optB88-vdW on rev-vdW-DF2 geometries run on clean Mo(110), ordered monolayer of the phosphonic acid C12H27O3P (R-PO(OH)2 → RPO3* + H2, R = dodecyl), coverage 4.09 molecules nm⁻², 2 per surface cell (remark: this kind of calculation missed its lab check; such changes were mostly too negative; noisy by about 0.05 eV) finished: Φ_coated − Φ_uncoated = -1.52 eV
rev-vdW-DF2 run on bare wurtzite ZnO(10-10), ordered monolayer of the phosphonic acid C8H19O3P (R-PO(OH)2 → RPO3H* + H*, R = octyl, H* on a surface anion), coverage 2.39 molecules nm⁻², 2 per surface cell (remark: this kind of calculation missed its lab check; such changes were mostly too negative; protons moved, so the layer isn't quite the equation's product) finished: work function change upon coating (vacuum level shift, no band bending) = -0.12 eV
r2SCAN+rVV10 on rev-vdW-DF2 geometries run on bare Co(0001), ordered monolayer of the amine C8H19N (R-NH2 → RNH2*, R = octyl), 4.76 molecules per nm², 1 per cell (remark: this kind of calculation missed its lab check; such changes were mostly too negative) finished: Φ_coated − Φ_uncoated = -3.10 eV
rev-vdW-DF2 run on clean Cu(111), ordered monolayer of the sulfonic acid C18H38O3S (R-SO3H → RSO3* + ½ H2, R = octadecyl), coverage 5.21 molecules nm⁻², 2 per surface cell (remark: this kind of calculation missed its lab check; such changes were mostly too negative) finished: Φ_coated − Φ_uncoated = -0.56 eV
rev-vdW-DF2 run on α-cristobalite SiO₂(101) slab with a single-silanol surface coverage of 4.9 per nm², ordered monolayer of the silanetriol C7H10O3Si (O-H* + R-Si(OH)3 → O-Si(OH)2R* + H2O, R = benzyl), coverage 4.9 molecules nm⁻², 2 per surface cell (remark: this kind of calculation missed its lab check; such changes were mostly too negative; the silanes aren't cross-linked) finished: work function change upon coating (vacuum level shift, no band bending) = 0.00 eV
BEEF-vdW on rev-vdW-DF2 geometries run on 4H-SiC(0001), with one OH on each top Si atom, ordered monolayer of the silanetriol C18H40O3Si (O-H* + R-Si(OH)3 → O-Si(OH)2R* + H2O, R = octadecyl), coverage 4.07 molecules nm⁻², 1 per surface cell (remark: this kind of calculation missed its lab check; on the hexagonally stacked one of this polytype's two terraces; such changes were mostly too negative; the silanes aren't cross-linked) finished: work function change upon coating (vacuum level shift, no band bending) = 0.78 eV
BEEF-vdW on rev-vdW-DF2 geometries run on HfO₂(001) (monoclinic, clean surface), ordered monolayer of the phosphonic acid C6H7O3P (R-PO(OH)2 → RPO3H* + H*, R = phenyl, H* on a surface anion), coverage 3.79 molecules nm⁻², 2 per surface cell (remark: this kind of calculation missed its lab check; such changes were mostly too negative; includes a rearrangement of the surface) finished: work function change upon coating (vacuum level shift, no band bending) = -1.71 eV
optB88-vdW on rev-vdW-DF2 geometries run on OH-covered (0001) face of α-Al₂O₃ bearing 15.3 bridging OH groups per square nanometre, ordered monolayer of the silanetriol C10H7F17O3Si (O-H* + R-Si(OH)3 → O-Si(OH)2R* + H2O, R = 1H,1H,2H,2H-perfluorodecyl), coverage 3.41 molecules nm⁻², 2 per surface cell (remark: this kind of calculation missed its lab check; such changes were mostly too negative; the silanes aren't cross-linked) finished: work function change upon coating (vacuum level shift, no band bending) = 1.71 eV
optB88-vdW on rev-vdW-DF2 geometries run on clean Rh(111), ordered monolayer of the phosphonic acid C12H27O3P (R-PO(OH)2 → RPO3H* + ½ H2, R = dodecyl), coverage 3.22 molecules nm⁻², 1 per surface cell (remark: this kind of calculation missed its lab check; such changes were mostly too negative; noisy by about 0.05 eV) finished: Φ_coated − Φ_uncoated = -1.36 eV
rev-vdW-DF2 run on TiO₂ (anatase, (101) surface, no adsorbates), ordered monolayer of the phosphonic acid C12H11O3P (R-PO(OH)2 → RPO3H* + H*, R = biphenyl-4-yl, H* on a surface anion), coverage 3.45 molecules nm⁻², 2 per surface cell (remark: this kind of calculation missed its lab check; such changes were mostly too negative) finished: work function change upon coating (vacuum level shift, no band bending) = -1.62 eV
r2SCAN+rVV10 on rev-vdW-DF2 geometries run on clean (100) facet of TiN, ordered monolayer of the phosphonic acid C8H19O3P (R-PO(OH)2 → RPO3* + H2, R = octyl), coverage 3.2 molecules nm⁻², 2 per surface cell (remark: this kind of calculation missed its lab check; such changes were mostly too negative) finished: Φ_coated − Φ_uncoated = 0.94 eV
BEEF-vdW on rev-vdW-DF2 geometries run on bare Au(111), ordered monolayer of the thiol C4H10S (R-SH → RS* + ½ H2, R = butyl), 3.92 molecules per nm², 2 per cell (remark: this kind of calculation missed its lab check; without the metal adatoms that real thiolates bind; such changes were mostly too negative; without the herringbone reconstruction) finished: Φ_coated − Φ_uncoated = -1.12 eV
rev-vdW-DF2 run on Si(111) surface whose outermost atoms are each bonded to one terminal H, ordered monolayer of the alkene C14H12 (Si-H* + R-CH=CH2 → Si-CH2CH2R*, R = biphenyl-4-yl), coverage 3.91 molecules nm⁻², 2 per surface cell (remark: this kind of calculation missed its lab check; such changes were mostly too negative) finished: work function change upon coating (vacuum level shift, no band bending) = -0.46 eV
rev-vdW-DF2 run on bare Ru(0001), ordered monolayer of the carboxylic acid C13H23F3O2 (R-COOH → RCOO* + ½ H2, R = 12,12,12-trifluorododecyl), 3.97 molecules per nm², 1 per cell (remark: this kind of calculation missed its lab check; such changes were mostly too negative) finished: Φ_coated − Φ_uncoated = -0.61 eV
r2SCAN+rVV10 on rev-vdW-DF2 geometries run on clean (111) facet of Cu₂O, ordered monolayer of the thiol C6H6S (R-SH → RS* + H*, R = phenyl, H* on a surface anion), coverage 3.23 molecules nm⁻², 1 per surface cell (remark: this kind of calculation missed its lab check; such changes were mostly too negative; a non-stoichiometric surface may be more stable; includes a rearrangement of the surface) finished: work function change upon coating (vacuum level shift, no band bending) = -1.22 eV
rev-vdW-DF2 run on clean W(110), ordered monolayer of the phosphonic acid C4H11O3P (R-PO(OH)2 → RPO3* + H2, R = butyl), coverage 4.04 molecules nm⁻², 2 per surface cell (remark: this kind of calculation missed its lab check; such changes were mostly too negative) finished: Φ_coated − Φ_uncoated = -1.73 eV